Formula & Space group & System & Method & Remark & Lattice thermal conductivity κ$_L$ (300 K, 1e17 defects/cm³) [W m⁻¹ K⁻¹] & κ$_{lat}$(300 K) at a defect concentration of 1×10¹⁸ cm⁻³ [W m⁻¹ K⁻¹] & Lattice thermal conductivity at 300 K for a defect concentration of 1 × 10¹⁹ cm⁻³ [W m⁻¹ K⁻¹] & Lattice thermal conductivity at 300 K for a defect concentration of 1 × 10²⁰ cm⁻³ [W m⁻¹ K⁻¹] \\
\hline
4H-SiC & P63mc & W on Si's site, 4H polytype, quasi-cubic (k) Si site, charge +1, 1 unpaired electron, no free-carrier scattering, averaged over directions & PBEsol (partly with r²SCAN force constants) + T-matrix and Boltzmann transport & the same calculation in r2SCAN missed its lab check on dopants that give free carriers; the defect's scattering is probably a little low; leaves out scattering by the defect's spin or reorientation; rough, as its electronic state depends on the k-points; the force constants are rough; sensitive to a small gap between the defect's levels & 416 & 362 & 231 & 91.7 \\